Computed values

We ran HSE06 (partly with r²SCAN force constants) + T-matrix and Boltzmann transport on B_i in ZB InP (charge state +1, free-carrier scattering neglected, defect concentration 1 × 10²⁰ cm⁻³) (remark: the same calculation in r2SCAN missed its lab check on dopants that give free carriers; the defect's scattering is probably a little low) and found that its κL reduction at 300 K is 69 % and its excess thermal resistivity at 300 K is 31 m K/kW.
We ran r²SCAN molecular dynamics on one impact of a neutral 25 eV F atom on adsorbate-free W(110) (incidence along the surface normal, impact parameter 0.87 Å with respect to first-layer W and 0.84 Å with respect to W at 2.1 Å depth, surface temperature 0 K, depth counted downward from the top host atom) (remark: one trajectory, not a mean) and found that its potential energy change at 97.2 fs is 4.97 eV and its potential energy change at 139.2 fs is 4.29 eV.